Computed values

MnInAlS₄ [Pnma] was studied in HSE06, where its calculated band gap equals 1.78 eV.
Gd4Mo4O11 [Pbam] was studied in r2SCAN+U, where its net moment equals 0.00 μB/atom.
Within r2SCAN+rVV10, ZrGeO₃ [R3̄] is found to have a lattice thermal conductivity in its best direction at 300 K by the Boltzmann equation in r2SCAN of 8.48 W/(m K).
Ca₂Nb₂O₇ [Cmcm] was studied in r2SCANh, of the electrons alone, at long wavelengths, where its birefringence equals 0.088 and its refractive index equals 2.076. Measurements on Ca2Nb2O7 (phase not stated) find a refractive index of 2.17 (single crystal, greatest principal value).
gahnite (ZnAl₂O₄) was studied in r2SCAN with independent particles and HSE06's gap, where absorption reaches 1 per μm, where its photon energy at which absorption reaches 1 per μm equals 5.99 eV.
Mg₅O₂(AsO₄)₂ [P1̄] was studied in r2SCAN+U, where its density equals 3.57 g/cm³ and its energy above competing phases equals 91 meV/atom.
Within AMSET (on r2SCAN's bands), MgIn2S4 [Fd-3m] is found to have a mobility of electrons in the photodiode of 75.5 cm²/(V s) and a mobility of holes in the photodiode of 7.1 cm²/(V s).
BaAg₃Cd₂ [P6/mmm] was studied in r2SCAN, where its density equals 7.86 g/cm³, its energy above competing phases equals 3 meV/atom and its states at Fermi level equals 0.39 per eV per atom.